HSE06 on r²SCAN geometries run on amorphous InGaZnO4, O atom (bonded to 3 In; 3.30 Å from the defect) at an O vacancy (charge 0; the missing O was bonded to 3 In and 1 Zn; nearest metals Zn at 1.6 Å, In at 1.6 Å, In at 2.3 Å, In at 2.5 Å and Ga at 3.6 Å) (remark: such values missed their lab check; a learned potential made the glass) finished: ¹⁷O C_Q = 5.16 MHz